At the PBE level, ordered Mg$_{0.5}$Zn$_{0.5}$Te (P-4m2, No. 115) (+2.4% biaxial strain in (110), no Poisson relaxation) shows an average nearest-neighbor distance ⟨d$_{NN}$⟩ of 2.767 angstrom, a d$_{min}$(Mg–first shell) of 2.847 angstrom and a distance from Mg to its farthest first-shell neighbor of 2.847 angstrom.